Simulation summary

Si at the Σ11 (113)[1-10] STGB in fcc Cu (1.18 solutes per nm² of boundary) was studied in RPBE (remark: the same calculation in r2SCAN missed its lab check), where its most negative segregation energy among the sites, from the most stable site in bulk Cu (negative = attractive) equals -0.06 eV.